compound, symmetry, system, method, remark, result
wurtzite GaN, P63mc, "As on N's site next to F on N's site, charge +1, spin 1/2, about C1 symmetry, nucleus: Ga with 3 N at 1.93 to 1.94 Å and 1 As at 2.31 Å, 3.69 Å from the atom with the most spin", DD-PBE0 on HSE06 geometries, this charge is never the stable one, ⁶⁹Ga quadrupole coupling constant 8.06 MHz; spin-up minus spin-down electron count in the atom's Voronoi cell 0.010 electrons
β-Ga2O3, C2/m, "defect pair of O-site S and Ga-site Li (SO–LiGa), charge -1, spin 1/2, on the Ga site with 4 O at a mean 1.84 Å and the O site with 3 Ga at a mean 1.91 Å, about Cs symmetry, nucleus: Ga with 5 O at 1.94 to 2.13 Å and 1 S at 2.30 Å, 2.3 Å from the atom with the most spin, mean of 2 alike", DFT-HSE06, this charge is never the stable one, ⁶⁹Ga quadrupole coupling constant -11.5 MHz; asymmetry parameter of the electric-field-gradient (EFG) tensor 0.59; spin-up minus spin-down electron count in the atom's Voronoi cell -0.003 electrons; l = 0 projected spin population in the atom's PAW sphere -0.004 electrons; atomic p spin population ρp (PAW sphere) -0.005 electrons; integrated d spin density inside the atomic PAW sphere 0.001 electrons
α-Al2O3, -, "defect pair of O-site N and Al-site Ga (NO–GaAl), charge 0, spin 1/2, about C1 symmetry, nucleus: Ga with 1 N at 1.89 Å and 5 O at 1.90 to 2.09 Å, part of the defect, 1.89 Å from the atom with the most spin", DD-PBE0 on HSE06 geometries, -, ⁶⁹Ga quadrupole coupling constant -24.6 MHz; spin-up minus spin-down electron count in the atom's Voronoi cell 0.003 electrons
monoclinic ZrO2, -, "Zr-site Ga (GaZr), charge 0, spin 1/2, about C1 symmetry, nucleus: Ga with 6 O at 1.91 to 2.16 Å, part of the defect, 2.16 Å from the atom with the most spin", DD-PBE0 on HSE06 geometries, "a lower, rearranged state exists", ⁶⁹Ga quadrupole coupling constant 24.0 MHz; spin-up minus spin-down electron count in the atom's Voronoi cell -0.007 electrons